Calculated properties

crystal & case & method & lower end of the Mo–Mo bond-length range [Å] & largest bonded Mo–Mo distance [Å] & shortest Mo–C_ads bond distance [Å] & maximum Mo–C bond distance to the adsorbate [Å] \\
\hline
clean Mo(110) surface & surface Mo atom (bonded to 10 Mo, and to 2 C of the adsorbate; level with the adsorbate-free surface's top heavy atom; one of 2 alike) beside intact adsorbed 3-hexyne, surface coverage 0.89 nm⁻² & r²SCAN+rVV10 & 2.70 & 3.19 & 2.31 & 2.32 \\